Crystal	Space group	Theory	Result
ordered Ge0.5Si0.5O2	I-4	r²SCAN	average volume per atom 15.3 A^3/atom
AuAg2Sn	P3m1	GGA-PBE	density of states within about 0.2 eV of the Fermi energy 0.288 states/eV per atom